Simulation summary

| Compound | Symmetry | Method | Remark | Calculated E_gap [eV] |
|---|---|---|---|---|
| SnCdSe₂ | P6₃mc | HISS+SOC | - | 1.26 |
| PbZn3Te4 | P-43m | AM05+U | - | 0.00 |
| Ba₂ZrS₂Te₂ | I4/mmm | revM06 | - | 2.04 |
| cubic LaFeO3 | Pm-3m | HSE | doubtful | 1.39 |